When Cs2AgYCl6 in Fm-3m is calculated with WC (remark: doubtful), the mean electron effective mass is 0.48 m_e.